SevenNet-l3i5 (machine-learned potential) predicts that SnGeSi in P3m1 has a frequency of the lowest Γ-point optical mode (negative values denote imaginary frequencies) of 47.35 1/cm.
GGA-PBEsol gives L12 ZnPt3 in Pm-3m a frequency of the lowest Γ-point optical mode (negative values denote imaginary frequencies) of 112.0 1/cm.
r²SCAN predicts that ordered Ga0.75Al0.25N in I-42m (-1.5% [001] uniaxial strain) has a frequency of the lowest Γ-point optical mode (negative values denote imaginary frequencies) of 211.4 1/cm.
GGA-PBEsol gives PtS (platinum sulfide) in P42/m (-4.5% [110] uniaxial strain, lateral dimensions fixed) a frequency of the lowest Γ-point optical mode (negative values denote imaginary frequencies) of 72.11 1/cm.
MACE-MPA-0 (machine-learned potential) predicts that LiRh2Si (lithium rhodium silicide) in Fm-3m has a frequency of the lowest Γ-point optical mode (negative values denote imaginary frequencies) of 214.1 1/cm.
GGA-PBEsol predicts that Pt9MgAl2 intermetallic in P-3m1 has a frequency of the lowest Γ-point optical mode (negative values denote imaginary frequencies) of 43.18 1/cm.
GGA-PBEsol gives ordered Mg0.5Cd0.25Zn0.25O in Cm a frequency of the lowest Γ-point optical mode (negative values denote imaginary frequencies) of 71.79 1/cm, a mean high-frequency relative permittivity of 4.148 and an isotropically averaged refractive index n(λ → ∞) of 2.037.
PET-OMat-S (machine-learned potential) predicts that Sn2CAs4 in Aea2 has a frequency of the lowest Γ-point optical mode (negative values denote imaginary frequencies) of 26.00 1/cm.
BEEF-vdW predicts that MnFeTe2 (manganese iron telluride) in P-4m2 has a frequency of the lowest Γ-point optical mode (negative values denote imaginary frequencies) of 82.44 1/cm.
rigid-ion Morse (force field) predicts that Sr2ZnO3 in Immm has a frequency of the lowest Γ-point optical mode (negative values denote imaginary frequencies) of -193.0 1/cm.
PET-OMAD-S (machine-learned potential) predicts that ordered Mg0.5Zn0.5Te in I-42d (ε_biax = -1% in the (110) plane) has a frequency of the lowest Γ-point optical mode (negative values denote imaginary frequencies) of 49.31 1/cm.
PET-OMAD-S+D3(BJ) (machine-learned potential) predicts that ordered Ba0.75Ca0.25S in P4/mmm has a frequency of the lowest Γ-point optical mode (negative values denote imaginary frequencies) of 43.14 1/cm.
GGA-PBEsol gives RbKScF5 (rubidium potassium scandium fluoride) in Pmmm a frequency of the lowest Γ-point optical mode (negative values denote imaginary frequencies) of -33.84 1/cm, a mean high-frequency relative permittivity of 2.001 and an isotropically averaged refractive index n(λ → ∞) of 1.415.
GGA-PBEsol predicts that MoN (molybdenum nitride) in P63/mmc (ε_biax = -2.4% in the (11-20) plane) has a frequency of the lowest Γ-point optical mode (negative values denote imaginary frequencies) of 122.1 1/cm.
GGA-PBEsol predicts that Al5P4As in I-4m2 (at 2 GPa) has a frequency of the lowest Γ-point optical mode (negative values denote imaginary frequencies) of 81.92 1/cm, an average lattice thermal conductivity at 300 K of 39.17 W m-1 K-1, a 300 K lattice thermal conductivity (LTC) transverse to the c axis of 45.48 W m-1 K-1 and an average κ_L at 300 K (isotopically pure) of 39.17 W m-1 K-1.
HSE06 gives SrCa2Zn3 intermetallic in P4/mmm a frequency of the lowest Γ-point optical mode (negative values denote imaginary frequencies) of 67.04 1/cm.